Y3ZrRh4 (P4/mmm), -1% biaxial strain in the (001) plane by r²SCAN -> atomic volume 19.2 A^3/atom
cubic Cr3Ni (Pm-3n), (001) in-plane biaxial strain of -1% by MEAM (force field) -> atomic volume 11.9 A^3/atom
tetragonal Ta2Ni2AlIn (P-4m2) by SevenNet-l3i5 (machine-learned potential) -> atomic volume 16.8 A^3/atom
monoclinic Sc8Te3Se9 (C2), (010) in-plane biaxial strain of +1.5% by HSE06 -> atomic volume 26.2 A^3/atom
tetragonal Pu2Rh2In (P4/mbm), +0.8% [100] uniaxial strain by PBEsol -> atomic volume 20.2 A^3/atom
CuAgAl2S2Te2 (C2), P1 order with 50% unlike pairs by PBEsol -> atomic volume 23.4 A^3/atom
monoclinic CuBSSe (Cc), (100) in-plane biaxial strain of -0.8% by PBEsol -> atomic volume 15.0 A^3/atom
hexagonal V2MoS4Se2 (P-6m2) by r2SCAN+rVV10 -> atomic volume 19.2 A^3/atom
cubic ZnTi2O4 (Fd-3m), (111) in-plane biaxial strain of +2% by GFN1-xTB (tight binding) -> atomic volume 10.3 A^3/atom
Sr2AgHgBi2 (P3m1), +1.5% biaxial strain in the (0001) plane by MACE-MPA-0 (machine-learned potential) -> atomic volume 32.3 A^3/atom
orthorhombic Sb5GaP5As (Pmm2) by PBEsol -> atomic volume 26.0 A^3/atom
trigonal CoNi4Al5 (P3m1), at 2 GPa by HSE06 -> atomic volume 12.7 A^3/atom
monoclinic TaCoSe2 (P2_1/c), at 6 GPa by rev-vdW-DF2 -> atomic volume 17.5 A^3/atom
orthorhombic Hf3PAs (Cmcm) by HSE06 -> atomic volume 19.4 A^3/atom
rhombohedral Hf2NbMo3 (R-3m), (0001) in-plane biaxial strain of -2% by PBEsol -> atomic volume 17.5 A^3/atom
hexagonal MoAu5 (P-62m) by HSE06 (remark: doubtful: the run may have ended in a false, metastable or unconverged electronic or spin state) -> atomic volume 17.1 A^3/atom